Simulation summary

Crystal & Symmetry & Method & Result \\
\hline
Na3Pm3HfS8 & R-3m, #166 & r2SCAN+rVV10 & electron effective mass for density of states calculations 0.66 m0; effective density of states in the conduction band at 300 K 1.4e+19 cm⁻³; gap to the next-higher conduction band 0.26 eV; effective mass of a hole (m*h) 1.3 m0; mh* (DOS) 3.9 m0; valence-band effective DOS at 300 K 1.9e+20 cm⁻³ \\
LaPuNIBr2 & C2/m & r2SCAN+rVV10 & electron effective mass for density of states calculations 19 m0; effective density of states in the conduction band at 300 K 2.1e+21 cm⁻³; E(next same-spin CB) − E(lowest CB) 0.00 eV; effective mass of a hole (m*h) 24 m0; mh* (DOS) 13 m0; valence-band effective DOS at 300 K 1.2e+21 cm⁻³ \\
Ag2HfF6 & P4_2/mnm, #136 & r²SCAN & electron effective mass for density of states calculations 0.59 m0; effective density of states in the conduction band at 300 K 1.1e+19 cm⁻³; gap to the next-higher conduction band 1.12 eV; effective mass of a hole (m*h) 12 m0; mh* (DOS) 10 m0; valence-band effective DOS at 300 K 8.4e+20 cm⁻³ \\
RbVF4 & C2/c, #15 & r2SCAN+U & electron effective mass for density of states calculations 31 m0; effective density of states in the conduction band at 300 K 4.3e+21 cm⁻³; E(next same-spin CB) − E(lowest CB) 0.00 eV; E_CBM(opposite spin) − E_CBM 1.22 eV; effective mass of a hole (m*h) 9.7 m0; mh* (DOS) 6.5 m0 \\
C8H6F8N4O8 & P21/c & r2SCAN+rVV10 & electron effective mass for density of states calculations 12 m0; effective density of states in the conduction band at 300 K 1.1e+21 cm⁻³; gap to the next-higher conduction band 0.00 eV; effective mass of a hole (m*h) 8.1 m0; mh* (DOS) 17 m0; valence-band effective DOS at 300 K 1.8e+21 cm⁻³ \\
Na3OCl & Pm-3m & r²SCAN & electron effective mass for density of states calculations 0.39 m0; effective density of states in the conduction band at 300 K 6e+18 cm⁻³; gap to the next-higher conduction band 3.18 eV; effective mass of a hole (m*h) 6.0 m0; mh* (DOS) 12 m0; valence-band effective DOS at 300 K 1e+21 cm⁻³ \\
BaCuCrF7 & C2, #5 & r2SCAN+U & electron effective mass for density of states calculations 12 m0; effective density of states in the conduction band at 300 K 1.1e+21 cm⁻³; E(next same-spin CB) − E(lowest CB) 0.00 eV; effective mass of a hole (m*h) 28 m0; mh* (DOS) 22 m0; valence-band effective DOS at 300 K 2.6e+21 cm⁻³ \\
ZrTiS4 & P-3m1 & r2SCAN+rVV10 & electron effective mass for density of states calculations 2.8 m0; effective density of states in the conduction band at 300 K 1.2e+20 cm⁻³; gap to the next-higher conduction band 0.26 eV; effective mass of a hole (m*h) 0.69 m0; mh* (DOS) 2.6 m0; valence-band effective DOS at 300 K 1.1e+20 cm⁻³ \\
NaGaOS & Pmc2_1, #26 & r²SCAN & electron effective mass for density of states calculations 0.31 m0; effective density of states in the conduction band at 300 K 4.4e+18 cm⁻³; gap to the next-higher conduction band 1.77 eV; effective mass of a hole (m*h) 2.0 m0; mh* (DOS) 3.5 m0; valence-band effective DOS at 300 K 1.7e+20 cm⁻³ \\
CuCdNp2O8 & Cmmm & r²SCAN & electron effective mass for density of states calculations 3.0 m0; effective density of states in the conduction band at 300 K 1.3e+20 cm⁻³; E(next same-spin CB) − E(lowest CB) 0.47 eV; effective mass of a hole (m*h) 45 m0; mh* (DOS) 29 m0; valence-band effective DOS at 300 K 4e+21 cm⁻³ \\
La2ZnSnSe5 & Cmc21 & r2SCAN+rVV10 & electron effective mass for density of states calculations 1.7 m0; effective density of states in the conduction band at 300 K 5.5e+19 cm⁻³; gap to the next-higher conduction band 0.09 eV; effective mass of a hole (m*h) 0.68 m0; mh* (DOS) 1.0 m0; valence-band effective DOS at 300 K 2.6e+19 cm⁻³ \\
UZr2F11 & Ibam & r2SCAN+U & electron effective mass for density of states calculations 5.2 m0; effective density of states in the conduction band at 300 K 3e+20 cm⁻³; E(next same-spin CB) − E(lowest CB) 0.07 eV; mh* (DOS) 41 m0; valence-band effective DOS at 300 K 6.5e+21 cm⁻³; splitting between the top valence band and the next same-spin band 0.00 eV \\